crystal  symmetry  system  method  remark  result
La3YNi8  Cm  neutral Ni vacancy (site 4 of 4), 36-atom cell  r2SCAN  -  average nearest-neighbor outward relaxation at the defect site 0.097 angstrom; maximum host-atom displacement 0.237 angstrom
BaPbCl4  P4/mmm  neutral Cl vacancy, 24-atom cell  r2SCAN  -  average nearest-neighbor outward relaxation at the defect site -0.069 angstrom; maximum host-atom displacement 0.273 angstrom
RhCrTi<sub>2</sub>  P4/mmm, no. 123  neutral vacant titanium site, 32-atom cell  r2SCAN  -  average nearest-neighbor outward relaxation at the defect site -0.001 angstrom; maximum host-atom displacement 0.087 angstrom
RhRuSr<sub>2</sub>Si<sub>2</sub>  P-4m2, no. 115  neutral vacant silicon site, 24-atom cell  PBEsol  -  average nearest-neighbor outward relaxation at the defect site 0.014 angstrom; maximum host-atom displacement 0.131 angstrom
GeSi13  C2  neutral Si vacancy (site 5 of 7), 56-atom cell  PBEsol  -  average nearest-neighbor outward relaxation at the defect site -0.469 angstrom; maximum host-atom displacement 1.152 angstrom
Zn<sub>6</sub>PbBeS<sub>8</sub>  Cm, no. 8  neutral vacant sulfur site (site 2 of 8), 32-atom cell  HSE06  -  average nearest-neighbor outward relaxation at the defect site -0.201 angstrom; maximum host-atom displacement 0.837 angstrom
In<sub>2</sub>Cu<sub>9</sub>Ti  C2/m, no. 12  neutral vacant indium site, 36-atom cell  r2SCAN  -  average nearest-neighbor outward relaxation at the defect site -0.013 angstrom; maximum host-atom displacement 0.381 angstrom
RbClF  I4/mmm  neutral Rb vacancy, 30-atom cell  r2SCAN  -  average nearest-neighbor outward relaxation at the defect site 0.213 angstrom; maximum host-atom displacement 0.259 angstrom
V3WAl2C2  P3m1  neutral V-on-Al antisite (next to 6 Al, 3 V and 3 W), 32-atom cell  r2SCAN  -  average nearest-neighbor outward relaxation at the defect site 0.001 angstrom; maximum host-atom displacement 0.024 angstrom
CrMoNb<sub>2</sub>N<sub>4</sub>  Pm, no. 6  neutral vacant nitrogen site (next to 3 Mo and 3 Nb), 32-atom cell  r2SCAN  -  average nearest-neighbor outward relaxation at the defect site 0.014 angstrom; maximum host-atom displacement 0.064 angstrom
GaHf<sub>4</sub>N<sub>2</sub>  P2<sub>1</sub>/m, no. 11  neutral vacant gallium site, 28-atom cell  r2SCAN  -  average nearest-neighbor outward relaxation at the defect site -0.117 angstrom; maximum host-atom displacement 0.234 angstrom
Cr<sub>8</sub>N  P4<sub>2</sub>/mnm, no. 136  neutral nitrogen-on-chromium antisite (8-fold site), 36-atom cell  r2SCAN  doubtful  average nearest-neighbor outward relaxation at the defect site -0.155 angstrom; maximum host-atom displacement 0.894 angstrom
Al<sub>2</sub>In<sub>3</sub>As<sub>5</sub>  C2/m, no. 12  neutral vacant aluminum site, 30-atom cell  r2SCAN  -  average nearest-neighbor outward relaxation at the defect site 0.196 angstrom; maximum host-atom displacement 0.263 angstrom
triclinic hilgardite (Ca<sub>2</sub>H<sub>2</sub>B<sub>5</sub>O<sub>10</sub>Cl)  P1, no. 1  neutral vacant oxygen site (site 2 of 10), 40-atom cell  r2SCAN  -  average nearest-neighbor outward relaxation at the defect site -0.172 angstrom; maximum host-atom displacement 0.364 angstrom
BiSrBS<sub>4</sub>  P-1, no. 2  neutral vacant strontium site, 28-atom cell  r2SCAN  -  average nearest-neighbor outward relaxation at the defect site 0.010 angstrom; maximum host-atom displacement 0.899 angstrom
Zn<sub>2</sub>Ag<sub>7</sub>Ca<sub>3</sub>  C2/m, no. 12  neutral silver-on-calcium antisite (20-fold site), 36-atom cell  r2SCAN  -  average nearest-neighbor outward relaxation at the defect site -0.087 angstrom; maximum host-atom displacement 0.418 angstrom
BaRh2Zn2  I4/mmm  neutral Ba vacancy, 25-atom cell  PBEsol  -  average nearest-neighbor outward relaxation at the defect site -0.153 angstrom; maximum host-atom displacement 1.336 angstrom
YFeIn5  P4/mmm  neutral Y-on-In antisite (12-fold site), 28-atom cell  r2SCAN  -  average nearest-neighbor outward relaxation at the defect site 0.015 angstrom; maximum host-atom displacement 0.139 angstrom
Si<sub>2</sub>C<sub>3</sub>  Cm, no. 8  neutral vacant carbon site (site 2 of 6), 50-atom cell  r2SCAN  doubtful: the result may have an error that comes from the set-up or the analysis  average nearest-neighbor outward relaxation at the defect site 0.075 angstrom
Na5PuO6  C2/m  neutral vacancy on the sodium sublattice (site 2 of 3), 36-atom cell  PBEsol  -  average nearest-neighbor outward relaxation at the defect site 0.078 angstrom; maximum host-atom displacement 0.265 angstrom
Al<sub>3</sub>Ga<sub>3</sub>PAs<sub>5</sub>  Pmm2, no. 25  neutral vacant gallium site (next to 3 As and 1 P), 24-atom cell  PBEsol  -  average nearest-neighbor outward relaxation at the defect site -0.226 angstrom; maximum host-atom displacement 0.350 angstrom
MnCu4ZnAl2  P4/mmm  neutral Al-on-Mn antisite, 32-atom cell  PBEsol  -  average nearest-neighbor outward relaxation at the defect site 0.011 angstrom; maximum host-atom displacement 0.069 angstrom
Hg<sub>5</sub>CdTe<sub>6</sub>  P3m1, no. 156  neutral vacant tellurium site (site 5 of 6), 36-atom cell  r2SCAN  -  average nearest-neighbor outward relaxation at the defect site -0.134 angstrom; maximum host-atom displacement 2.422 angstrom
Cu<sub>2</sub>NiPt  P4/mmm, no. 123  neutral vacant nickel site, 32-atom cell  r2SCAN  -  average nearest-neighbor outward relaxation at the defect site -0.015 angstrom; maximum host-atom displacement 0.021 angstrom
AuSr<sub>2</sub>Sb  P4/mmm, no. 123  neutral gold-on-strontium antisite, 32-atom cell  r2SCAN  -  average nearest-neighbor outward relaxation at the defect site -0.084 angstrom; maximum host-atom displacement 0.448 angstrom
GaPt<sub>2</sub>SrGe  P4/nmm, no. 129  neutral vacant strontium site, 30-atom cell  r2SCAN  -  average nearest-neighbor outward relaxation at the defect site -0.032 angstrom; maximum host-atom displacement 0.080 angstrom
Zn<sub>4</sub>Ba<sub>3</sub>Si<sub>4</sub>  Immm, no. 71  neutral vacant zinc site (3-fold site), 33-atom cell  r2SCAN  -  average nearest-neighbor outward relaxation at the defect site 0.159 angstrom; maximum host-atom displacement 0.223 angstrom
Ni<sub>2</sub>GdO<sub>4</sub>  I4<sub>1</sub>/a, no. 88  neutral nickel-on-gadolinium antisite, 28-atom cell  PBEsol  -  average nearest-neighbor outward relaxation at the defect site -0.099 angstrom; maximum host-atom displacement 0.292 angstrom
AlInSc<sub>6</sub>N<sub>8</sub>  Cm, no. 8  neutral vacant scandium site (site 5 of 6), 32-atom cell  r2SCAN  -  average nearest-neighbor outward relaxation at the defect site 0.141 angstrom; maximum host-atom displacement 0.152 angstrom
Zr2NiSi3  Fmmm  neutral Si vacancy (site 2 of 2), 24-atom cell  r2SCAN  -  average nearest-neighbor outward relaxation at the defect site -0.193 angstrom; maximum host-atom displacement 0.217 angstrom
Pb3CdTe4  R-3m  neutral Cd-on-Te antisite (next to 3 Cd and 3 Pb), 32-atom cell  r2SCAN  -  average nearest-neighbor outward relaxation at the defect site -0.017 angstrom; maximum host-atom displacement 0.286 angstrom
Sn<sub>5</sub>GeSe<sub>6</sub>  C2/m, no. 12  neutral tin-on-selenium antisite (site 2 of 2), 36-atom cell  r2SCAN  -  average nearest-neighbor outward relaxation at the defect site 0.001 angstrom; maximum host-atom displacement 0.253 angstrom